- As$_2$MoS [P$\bar{1}$], (101) slab, slab: large: r2SCAN r²SCAN adsorption energy of H 0.10 eV, energy of adsorption of OH (r²SCAN meta-GGA) 0.15 eV, r²SCAN adsorption energy difference ΔE_H − ΔE_OH -0.05 eV
- As$_8$CoFe$_2$Ni [P$\bar{1}$], (001) slab, slab: large: r2SCAN r²SCAN adsorption energy of H -0.22 eV, r²SCAN adsorption energy of O 0.96 eV, r²SCAN adsorption energy difference ΔE_H* − ΔE_O* -1.17 eV
- Ta5N6 [C2/m], slab: large: r2SCAN r²SCAN adsorption energy of H -0.33 eV
- Au$_2$NiO$_2$ [R$\bar{3}$m], (001) slab, slab: large: r2SCAN r²SCAN adsorption energy of H -1.96 eV
- CoTe$_4$Ti$_2$ [P2/c], (100) slab, slab: large: r2SCAN r²SCAN adsorption energy of H -0.36 eV, energy of adsorption of OH (r²SCAN meta-GGA) -0.61 eV, r²SCAN adsorption energy difference ΔE_H − ΔE_OH 0.25 eV
- AlIn$_2$Pd$_5$ [Pbam], (100) slab, slab: large: r2SCAN r²SCAN adsorption energy of H -0.28 eV, r²SCAN adsorption energy of S -1.22 eV, r²SCAN adsorption energy difference ΔE_H* − ΔE_S* 0.94 eV
- HgNbReTi [P4/nmm], (001) slab, slab: large: r2SCAN r²SCAN adsorption energy of H 0.57 eV
- Bi$_2$PdRh [P$\bar{3}$m1], (10$\bar{1}$1) slab, slab: large: r2SCAN r²SCAN adsorption energy of H -0.09 eV
- B$_3$InIr$_6$Sn$_2$ [P$\bar{6}$2m], (0001) slab: r2SCAN r²SCAN adsorption energy of H -0.59 eV, r²SCAN adsorption energy of S -1.98 eV, r²SCAN adsorption energy difference ΔE_H* − ΔE_S* 1.38 eV
- In$_2$Ni$_2$Sn [P$\bar{3}$m1], (11$\bar{2}$0) slab, slab: large: r2SCAN r²SCAN adsorption energy of H -0.27 eV, energy of adsorption of CO (r²SCAN meta-GGA) -1.32 eV, r²SCAN adsorption energy difference ΔE_H − ΔE_CO 1.05 eV
- Cu$_4$I$_4$IrPt$_5$Te$_{11}$ [C2/m], (001) slab, slab: large: r2SCAN r²SCAN adsorption energy of H -0.32 eV, r²SCAN adsorption energy of S -1.11 eV, r²SCAN adsorption energy difference ΔE_H* − ΔE_S* 0.79 eV
- Ru7Nb3O20 [P21/m], (100) surface, slab: large: r2SCAN r²SCAN adsorption energy of H 0.14 eV
- NSi$_3$Ti$_5$ [P6$_3$/mcm], (11$\bar{2}$2) slab, slab: large: r2SCAN r²SCAN adsorption energy of H -1.07 eV
- GeIr$_2$Ni$_3$SbZn$_4$ [Cmmm], (010) slab, slab: large: r2SCAN r²SCAN adsorption energy of H -0.36 eV, energy of adsorption of CO (r²SCAN meta-GGA) -0.04 eV, r²SCAN adsorption energy difference ΔE_H − ΔE_CO -0.32 eV
- Se$_8$Tb$_6$Th [C2/m], (001) slab: r2SCAN r²SCAN adsorption energy of H -0.38 eV
- Cu$_2$LiP [P$\bar{3}$m1], (10$\bar{1}$0) slab, slab: large: r2SCAN r²SCAN adsorption energy of H -0.34 eV